- C1 Cu1 Fe1 [R-3m]: DFT-r2SCAN formation energy 0.3 eV/atom
- Tl2NiGeO4 [P-1]: r2SCAN+U formation energy -1.3 eV/atom
- Ga1 Mo2 O6 [Pc]: r2SCAN+U formation energy -2.0 eV/atom
- Au8 Bi2 S1 [P2_1/m], no spin: r2SCAN+rVV10 formation energy 0.0 eV/atom
- Au4 F1 P2 Y1 [Pm]: r2SCAN+rVV10 formation energy -1.0 eV/atom
- Fe6 Mn1 O32 P8 [P1]: r2SCAN+U formation energy -2.1 eV/atom
- Cu3 La1 O6 [C2/m]: DFT-r2SCAN formation energy -1.3 eV/atom
- O5 Sr2 Y2 [Pnma]: DFT-r2SCAN formation energy -3.4 eV/atom
- Sb2 Sr1 Te4 [I4/mmm]: DFT-r2SCAN formation energy -0.5 eV/atom
- CaUO4 [Pca21]: DFT-r2SCAN formation energy -3.4 eV/atom; vs experiment: CaUO4 (R-3m): formation enthalpy -2002.3 kJ/mol (298.15 K, solution calorimetry)
- Bi2 Si2 Zn1 [P1]: r2SCAN+rVV10 formation energy 0.1 eV/atom
- Sc4Mn2CH [Fd-3m], no spin: DFT-r2SCAN formation energy 0.1 eV/atom